Simulation summary

Ni(O2)Cl (P-1)
functional: r2SCAN+U+rVV10
electron occupation of the 3d subshell per nickel atom: 8.2
occupied Ni 3d band centre relative to E_F: -4.16 eV
electron occupation of the 3p subshell per chlorine atom: 5.5
occupied Cl 3p band centre relative to E_F: -3.70 eV
electron occupation of the 2p subshell per oxygen atom: 4.2
occupied O 2p band centre relative to E_F: -5.32 eV

VIrAl2 (P4/mmm)
functional: r2SCAN
electron occupation of the 3d subshell per vanadium atom: 4.0
occupied V 3d band centre relative to E_F: -1.69 eV
electron occupation of the 5d subshell per iridium atom: 8.2
occupied Ir 5d band centre relative to E_F: -3.90 eV
electron occupation of the 3p subshell per aluminum atom: 2.2
occupied Al 3p band centre relative to E_F: -4.44 eV

YCoZn4 (Pmma)
functional: r2SCAN
electron occupation of the 4d subshell per yttrium atom: 2.7
occupied Y 4d band centre relative to E_F: -1.99 eV
electron occupation of the 3d subshell per cobalt atom: 8.2
occupied Co 3d band centre relative to E_F: -1.57 eV
electron occupation of the 3d subshell per zinc atom: 10
occupied Zn 3d band centre relative to E_F: -7.31 eV

BaErMn2O5 (P4/nmm)
functional: r2SCAN+U
electron occupation of the 2p subshell per oxygen atom: 5.1
occupied O 2p band centre relative to E_F: -4.20 eV